First-principles data

formula; space group; theory; result
KTh2(PO4)3; C2/c; DFT-r2SCAN; "quadrupole coupling size (Th) 1910 MHz; highest NQR line (Th) 512 MHz"
orthorhombic PdCuAuGa; Pmmm; DFT-r2SCAN; volume 14.6 Å³ per atom
Sr2HfO4; P42/ncm; DFT-r2SCAN; "field gradient Vzz (Sr) 4.38 ×10²¹ V/m²; field gradient's asymmetry (Sr) 0.99; quadrupole coupling size (Sr) 32.3 MHz; highest NQR line (Sr) 4.93 MHz; field gradient Vzz (Hf) 6.22 ×10²¹ V/m²; field gradient's asymmetry (Hf) 0.26"
orthorhombic MgSc2S3; Pnma; DFT-r2SCAN; "field gradient Vzz (Mg) 0.08 ×10²¹ V/m²; field gradient's asymmetry (Mg) 0.81; quadrupole coupling size (Mg) 0.363 MHz; highest NQR line (Mg) 0.099 MHz"
tetragonal SrCa2AsN; P4/mmm; DFT-r2SCAN; formation energy -1.20 eV per atom
monoclinic Sr3CaTa2O9; P21/c; r2SCAN shifted to the HSE06 gap; "onset of direct absorption at 1 per μm 5.59 eV; calculated onset above band gap 0.21 eV; onset of direct absorption at 10 per μm 5.79 eV; direct absorption at 589 nm 0.00 per μm; efficiency of an ideal solar cell 0.5 μm thick by direct absorption 0.0 %"
tetragonal NbRhPdCu; I-4m2; DFT-r2SCAN; "wavelength (dip in reflectance) 510 nm; reflectance (dip in reflectance) 53 %"
trigonal AgCuMgF6; P-31c; DFT-r2SCAN; electron mass (in the ab plane) 6.0 m_e
monoclinic CsCu3TiSe4; P21/m; r2SCAN+rVV10; "shear modulus 12.2 GPa; Young's modulus 32.1 GPa; Poisson ratio 0.31; density 5.29 g/cm³; hydrostatic bulk modulus 25.7 GPa; universal anisotropy index 4.9"
tetragonal Y5RuIn4; P4/mmm; DFT-r2SCAN; "mean Bader charge (Y) 1.42 e; mean Bader charge (Ru) -1.92 e; mean Bader charge (In) -1.30 e"
monoclinic Ac2Cu2O5; C2/m; DFT-r2SCAN; "hole mass (along b) 0.39 m_e; hole mass (at 15° from a) 13 m_e; hole mass (at 15° from the normal to the ab plane) 42 m_e"
monoclinic Cs2PaBr2Cl4; C2/m; r2SCAN+rVV10; formation energy -2.27 eV per atom
cubic Cu3CdTi4O12; Im-3; DFT-r2SCAN; magnetic moment 0.00 μB per atom
monoclinic Mg3Zn2In2; C2/m; DFT-r2SCAN; "width of hyperbolic range 0.00 eV; mean interband ε2 from 800 to 2500 nm 50"
tetragonal Pd2Pt9In; P4/mmm; DFT-r2SCAN; states at Fermi level with spin-orbit coupling 1.30 per eV per atom
La4CoMn3O12; P-1; r2SCAN+U; site moments (Co) 2.54 μB